Simulation summary

* dissociation of an isolated SiHFCl₂ molecule into SiFCl₂ and H⁻ upon capture of a free electron: PBE0-D3(BJ)//ωB97X-D3(BJ) (remark: not checked against measurements) thermodynamic energy threshold E_thr at 0 K 3.21 eV
* gas-phase dissociative ionization e⁻ + Ti(MeCp)F3 → TiF3 + MeCp⁺ + 2 e⁻: B2GP-PLYP-D3(BJ)//ωB97X-D3(BJ) (remark: not checked against measurements; a ground state's spin is unsure) thermodynamic energy threshold E_thr at 0 K 11.19 eV